K2Au2SnS4 in P-1, no. 2; DFT (PBEsol); calculated electronic band gap: 1.58 eV [expt.: band gap 2.78 eV]
zircon-type YAsO4, at the r²SCAN equilibrium geometry; QSGW with the vertex; calculated electronic band gap: 7.93 eV